[r2SCAN meta-GGA] calcite-type InBO3, biaxially strained by -4.5% in the (10-10) plane, cell otherwise fixed: effective mass of electrons = 0.48 mₑ
[PBE+D3(BJ)] LaOI [P4/nmm]: effective mass of electrons = 0.78 mₑ
[DFT-LDA] Mo2Se3Te [P3m1], (0001) biaxial strain, ε = +1.2% (remark: doubtful: the gap is so narrow that the bands may be inverted): effective mass of electrons = 0.74 mₑ
[DFT (PBE)] Na2H4NiSe2O10 [P-1], +1% biaxial strain in the (100) plane (remark: doubtful: the differences between the cells may be largely numerical noise or rounding): effective mass of electrons = 4.48 mₑ
[MS2] Mg4TeSeS2 [Cm]: effective mass of electrons = 0.27 mₑ
[revPBE] PbMgSSe [Pmm2]: effective mass of electrons = 0.62 mₑ
[WC] Y2In3AlN6 [Cm], lattice fixed to that of Y2Sc3AlN6: effective mass of electrons = 0.10 mₑ
[r2SCAN meta-GGA] SrPbHfTiO6 [Pm], under 6 GPa (remark: doubtful): effective mass of electrons = 1.46 mₑ
[revTPSS] monoclinic WO3 [P21/c] (remark: doubtful: the cell's symmetry or starting geometry may have kept it from a lower structure): effective mass of electrons = 0.34 mₑ; vs expt.: electron mass 0.9 m_e (298 K, approximate value)
[SCAN] ScAlO3 [R3c] (remark: doubtful): effective mass of electrons = 2.69 mₑ
[DFT (PBEsol)] Zn2GaAl3O8 [Cm]: effective mass of electrons = 0.29 mₑ
[vdW-DF-C09] BiInSe2Te [R3m]: effective mass of electrons = 0.19 mₑ
[PBE+D3(BJ)] SiPCl [P1], uniaxially strained by -0.8% along [001] (remark: doubtful: it relaxed to a cell whose proportions differ from the given one's by over 8%): effective mass of electrons = 0.85 mₑ
[AM05] CdZnSe2 [R3m]: effective mass of electrons = 0.08 mₑ
[RPBE] PbCd2S3 [Cc], uniaxially strained by -3.6% along [010]: effective mass of electrons = 0.62 mₑ
[LDA+U] tetragonal Sr2MgWO6: effective mass of electrons = 1.11 mₑ